Computed values

| Compound | Case | Theory | Breaking O-C bond distance at the TS [Å] | Magnitude of the imaginary vibrational wavenumber at the saddle point, slab kept rigid [cm⁻¹] | q<sub>Bader</sub>(ads) at the TS [e] | ZPE correction to E<sub>a</sub>,fwd [eV] |
|---|---|---|---|---|---|---|
| the reaction HCOOH* → CHOH* + O* on Ir(111) precovered with 1.2 (EtCp) per nm² | 1.61 nm² cell | rev-vdW-DF2 | 2.06 | 322 | -0.64 | -0.03 |
| HCOOH* → CHOH* + O* step on the (0001) facet of Ru precovered with 1.3 COD per nm² | 1.59 nm² cell, cod: 1,5-cyclooctadiene | rev-vdW-DF2 | 1.81 | 281 | -0.73 | -0.03 |